{"formula": "Cr at the Σ7 (321)[1̄11] symmetric tilt grain boundary in bcc Mo", "case": "one impurity atom per 0.93 nm²", "xc": "r²SCAN", "remark": "this method missed its lab check", "segregation energy from a substitutional site in bulk Mo (negative if bound) (most stable site) [eV]": -0.54}
{"formula": "(111)-stacked superlattice of MgO and BeO, both in the sodium chloride structure", "case": "alternating 4 and 2 cation layers, stress-free, space group P21/m", "xc": "r2SCAN+rVV10", "remark": "not checked against measurements", "share of O in the valence band edge": 0.98, "share of O in the conduction band edge": 0.52, "share of Mg in the conduction band edge": 0.38, "share of Be in the conduction band edge": 0.10}
{"formula": "monoclinic hafnium dioxide", "sg": "P2₁/c, no. 14", "case": "Al_{Hf}-Ta_{Hf}, charge +1, spin 1/2, about C1 symmetry, nucleus: Al with 6 O at 1.84 to 2.10 Å, part of the defect, 2.08 Å from the atom with the most spin", "xc": "HSE06", "remark": "a lower, rearranged state exists; the isotropic part lacks core polarization", "isotropic ²⁷Al hyperfine coupling a [MHz]": -16.3, "axial ²⁷Al hyperfine coupling b (A∥ = a + 2b) [MHz]": 0.87}
{"formula": "reactant complex of the gas-phase protolysis Al(CH3CH(CH3)O)(CH3)2 + CH3CH2OH → Al(CH3CH2O)(CH3)2 + CH3CH(CH3)OH", "case": "spin multiplicity 1", "xc": "ωB97X-D3(BJ)", "H-O distance (bond that the reaction forms) [Å]": 2.10, "H-O Mayer bond order (bond that the reaction forms)": 0.04}
{"formula": "monoclinic (P21/c) ZrO2 with K on 6.25% of the cation sites and compensating vacancies on 4.69% of the O sites", "case": "stress-free, one quasi-random Zr30K2O61 cell", "xc": "HSE06 on r2SCAN+rVV10 geometries", "remark": "not checked against measurements", "calculated band gap (counting any defect levels) [eV]": 4.93}
{"formula": "otherwise clean Si(001)-(2×1) with one C substituent in the nearest equivalent top site unbonded to the site", "case": "reaction SiH3* → SiH2* + H* (decomposition of an adsorbed fragment; the group's H moves to a surface Si atom that is three or more bonds from its site) at the two atoms of one dimer (Si-SiH3 and Si-H), 2.36 nm² surface cell", "xc": "transition-state theory on RPBE//r2SCAN+rVV10", "remark": "r2SCAN+rVV10 missed its lab check on barriers; a bare dimer is flat rather than buckled in some state; a lower path may exist; a spin crossing wasn't calculated; a structure isn't fully relaxed; its electronic state is in doubt", "log10 of the rate constant of crossing the barrier in s⁻¹ (400 °C)": 4.7, "log10 of the rate constant of crossing the barrier in s⁻¹ (600 °C)": 6.5, "log10 of the rate constant of crossing the barrier in s⁻¹ (800 °C)": 7.7, "log10 of the rate constant of crossing the barrier in s⁻¹ (1000 °C)": 8.5}
{"formula": "calcia", "sg": "Fm3̄m, no. 225", "case": "cleavage fracture on (211) planes, interlayer spacing 0.98 Å at the cut, mixed Ca/O termination on both faces", "xc": "r²SCAN", "remark": "not checked against measurements", "relaxed work of separation (both faces together, in the 1×1 cell) [J/m²]": 4.05, "rigid work of separation (both faces together, unrelaxed) [J/m²]": 6.33, "peak traction (in rigid separation) [GPa]": 30.6, "opening at the peak traction [Å]": 0.8, "rigid work of separation per broken bond [eV]": 1.39}
{"formula": "alpha-quartz silicon dioxide", "sg": "P3₂21, no. 154", "case": "Hf_{Si}-Zr_{Si}, charge -1, spin 1/2, about C1 symmetry, nucleus: Si with 4 O at 1.58 to 1.63 Å, 5.16 Å from the atom with the most spin", "xc": "DD-PBE0 on HSE06 geometries", "remark": "a lower, rearranged state exists; the isotropic part lacks core polarization", "isotropic ²⁹Si hyperfine coupling a [MHz]": -9.04, "axial ²⁹Si hyperfine coupling b (A∥ = a + 2b) [MHz]": -0.71}
{"formula": "zinc-blende boron nitride", "case": "N_{B}, total magnetization (μB): 1 for q = -1, 0 for q = -2, metastable minimum for q = -2", "xc": "HISS", "remark": "such values missed their lab check", "relaxation energy (charge -1, from the geometry of charge -2) [eV]": 0.81, "Huang Rhys factor (charge -1, from the geometry of charge -2)": 8.3, "effective phonon energy (charge -1, along the -1/-2 configuration coordinate) [meV]": 90, "relaxation energy (charge -2, from the geometry of charge -1) [eV]": 1.00, "Huang Rhys factor (charge -2, from the geometry of charge -1)": 9.9, "effective phonon energy (charge -2, along the -1/-2 configuration coordinate) [meV]": 95}
{"formula": "amorphous Ga-Zn oxide (Ga:Zn = 5:1)", "case": "Ga atom (bonded to 4 O at 1.82 to 1.91 Å), defect-free, quenched sample 8", "xc": "r²SCAN", "remark": "such values missed their lab check; a learned potential made the glass", "quadrupole coupling C_Q of ⁷¹Ga [MHz]": 20.9, "field-gradient asymmetry η": 0.25}
{"formula": "(OH + H)/AlN(101̄0) (one Al-OH bond per top Al, one N-H bond per top N)", "case": "adsorbed product of the step O-H* + SiH3(NiPr2) → O-SiH3* + HNiPr2, coverage = 1.08/nm2", "xc": "r2SCAN on r2SCAN+rVV10 geometries", "remark": "the surface is metastable, as it has a lower form; the product may have lower forms", "shift of the vacuum level by the adsorbate (relative to the adsorbate-free surface) [eV]": 0.16}
{"formula": "O_i near the Al₂O₃/Al₀.₂₅Ga₀.₇₅N(0001) interface", "case": "0.9 Å into the amorphous Al2O3 from interface 1, the Ga face, (0001), of Al0.25Ga0.75N against Al2O3, bonded to 3 Al at charge +1, bonded to 3 Al at charge -2", "xc": "HSE06", "remark": "one site in one model; the glass itself may hold the carrier; the defect moves or rebonds away from this site; its depth differs with its charge; this method missed its lab check", "transition level above valence band of Al0.25Ga0.75N (+1/0) [eV]": 0.73, "transition level below conduction band of Al0.25Ga0.75N (+1/0) [eV]": 2.99, "transition level above valence band of amorphous Al2O3 (+1/0) [eV]": 1.03, "transition level below conduction band of amorphous Al2O3 (+1/0) [eV]": 4.41}
{"formula": "RhCl(CO)(ad) → RhCl(ad) + CO(ad) on RhSi(011) (MnP prototype, axis lengths b < a < c, Si-terminated) with Si precoverage 15.2 nm⁻²", "case": "surface cell area 1.58 nm²", "xc": "optB88-vdW//rev-vdW-DF2", "remark": "the same calculation in rev-vdW-DF2 missed its lab check on clean surfaces' barriers; an adsorbed state may be short-lived; the barrier may be too high, as the path starts above the reactants' lowest state", "activation barrier from the adsorbed reactant [eV]": 1.13}
{"formula": "gaseous In(EtCp)Me", "case": "name: (ethylcyclopentadienyl)(methyl)indium", "xc": "G0W0@ωB97X-D3(BJ)//ωB97X-D3(BJ)", "remark": "not checked against measurements", "binding energy of occupied level 19 (counted from the highest, with levels of like energy grouped) [eV]": 21.9, "binding energy of occupied level 20 (counted from the highest, with levels of like energy grouped) [eV]": 23.7, "binding energy of occupied level 21 (counted from the highest, with levels of like energy grouped) [eV]": 24.5, "binding energy of occupied level 22 (counted from the highest, with levels of like energy grouped) [eV]": 26.5}
{"formula": "dissociation of adsorbed H₂O₂ into 2 adsorbed OH on Rh(111) at a Cl precoverage of 6.0 nm⁻²", "case": "surface cell area 1.01 nm²", "xc": "RPBE//rev-vdW-DF2", "remark": "not checked against measurements; an adsorbed state may be short-lived", "reaction energy (each species adsorbed separately) [eV]": -1.92}
{"formula": "SiH3SiHSiH3 adsorbed on Si-terminated TaSi2(10-12) precovered with 6.5 I per nm²", "case": "1.53 nm² cell", "xc": "RPBE//rev-vdW-DF2", "remark": "the same calculation in rev-vdW-DF2 missed its lab check on clean surfaces; the surface itself rearranges; the layer rearranges into a higher form than its reference, and a lower one may exist; an adsorbate has partly split; the search may have missed a lower arrangement of the layer", "formation energy (against SiH4(g) and H2(g)) [eV]": 2.36}